Simulation summary

A neutral Si interstitial in SnSi3Ge4 (Amm2) (32-atom cell) was studied in GGA-PBE, where its maximum displacement of a host atom from its unrelaxed position equals 0.203 angstrom. Within r²SCAN, a neutral P vacancy (site 1 of 2) in orthorhombic cadmium diphosphide (24-atom cell) is found to have a maximum displacement of a host atom from its unrelaxed position of 0.352 angstrom. Within GGA-PBEsol, a neutral O vacancy (site 4 of 6) in Ba2SrTi3O9 (P4mm) (30-atom cell) is found to have a maximum displacement of a host atom from its unrelaxed position of 0.271 angstrom. A neutral Cu interstitial in stannite-type CZGeS (32-atom cell) was studied in r²SCAN, where its maximum displacement of a host atom from its unrelaxed position equals 0.144 angstrom.